Simulation summary

Compound	Space group	System	Functional	Result
rhombohedral BaTiO3	R3m	interstitial Ni	HSE06	distance from the Ni atom to its nearest neighbour, O (charge +3) 1.77 Å; distance from the Ni atom to its nearest neighbour, O (charge +2) 1.86 Å; distance from the Ni atom to its nearest neighbour, O (charge +1) 2.00 Å; distance from the Ni atom to its nearest neighbour, O (charge 0) 2.01 Å
B-Nb2O5	C2/c	Ni on Nb's site	HSE06	distance from the Ni atom to its nearest neighbour, O (charge +3) 1.86 Å; displacement of the Ni atom from the lattice site (charge +3) 0.71 Å; distance from the Ni atom to its nearest neighbour, O (charge +1) 1.91 Å; displacement of the Ni atom from the lattice site (charge +1) 0.53 Å; distance from the Ni atom to its nearest neighbour, O (charge -2) 1.88 Å; displacement of the Ni atom from the lattice site (charge -2) 0.15 Å
cubic Sc2O3	-	point defect Ni_i	DD-RSH-CAM	distance from the Ni atom to its nearest neighbour, O (charge +4) 1.92 Å; distance from the Ni atom to its nearest neighbour, O (charge +3) 1.92 Å; distance from the Ni atom to its nearest neighbour, O (charge +2) 2.07 Å; distance from the Ni atom to its nearest neighbour, O (charge +1) 2.11 Å; distance from the Ni atom to its nearest neighbour, O (charge 0) 1.88 Å